Computed values

Calculations on the (010) surface of In5PAsSb3 (Imm2) (6.7 Å film) with PET-OMAD-S (machine-learned potential) yield a surface energy per unit area of 0.48 J/m^2.
Calculations on Zn6Se5Te(10-10) (P31m) (6.0 Å thick film) with PBEsol+D3 (remark: doubtful: it includes the strain energy of another functional's geometry) yield a surface energy per unit area of 0.62 J/m^2.
With DFT-PBEsol, we obtain for NiCaPN(100) (P4/nmm) (9.0 Å thick film) a surface energy per unit area of 1.44 J/m^2.
Calculations on BiZnFr(11-20) (P-6m2) (4.7 Å thick film) with PET-MAD-S 1.6 (machine-learned potential) yield a surface energy per unit area of 0.30 J/m^2.
Calculations on the (100) surface of Zr3CoBi (P21/m) (13.5 Å film) with DFT-r2SCAN yield a surface energy per unit area of 1.09 J/m^2.
Calculations on ZnNi3Sc2(10-10) (P6_3/mmc) (4.3 Å thick film) with DFT-HSE06 (remark: doubtful: it includes the strain energy of another functional's geometry) yield a surface energy per unit area of 1.64 J/m^2.
Calculations on Sn2Al3PtCa3(10-10) (P-62m) (18.8 Å thick film) with r2SCAN+SOC (remark: doubtful: it includes the strain energy of another functional's geometry) yield a surface energy per unit area of 0.92 J/m^2.
Calculations on the (001) surface of CoPt2 (I41/amd) (5.7 Å film) with DFT-PBEsol yield a surface energy per unit area of 2.79 J/m^2.
Calculations on ordered Hg0.5Zn0.5S0.25Te0.75(010) (Cm) (10.8 Å thick film) with SevenNet-l3i5 (machine-learned potential) yield a surface energy per unit area of 0.10 J/m^2.
With BEEF-vdW, we obtain for GaCu2Mn(110) (Fm-3m) (6.2 Å thick film) (remark: doubtful: it includes the strain energy of another functional's geometry) a surface energy per unit area of 1.22 J/m^2.
With vdW-DF2, we obtain for the (11-20) surface of IrRhNi2Al4 (R-3m) (4.2 Å film) (remark: doubtful: it includes the strain energy of another functional's geometry) a surface energy per unit area of 1.14 J/m^2.
Calculations on the (0001) surface of Zn6InGa8 (R-3) (9.4 Å film) with HSEsol (remark: doubtful: it includes the strain energy of another functional's geometry) yield a surface energy per unit area of 0.61 J/m^2.
With vdW-DF3-opt2, we obtain for BiGa4In(11-20) (P6/mmm) (4.7 Å thick film) (remark: doubtful: it includes the strain energy of another functional's geometry) a surface energy per unit area of 0.49 J/m^2.
Calculations on TlSe-type thallium monosulfide(101) (10.2 Å thick film) with PET-OMAD-S (machine-learned potential) yield a surface energy per unit area of 0.32 J/m^2.
With PET-MAD-S 1.6 (machine-learned potential), we obtain for Pd3Ta(001) (P2_1/m) (9.0 Å thick film) a surface energy per unit area of 1.93 J/m^2.
Calculations on the (11-20) surface of Al4P3As (P3m1) (9.7 Å film) with DFT-HSE06 yield a surface energy per unit area of 0.84 J/m^2.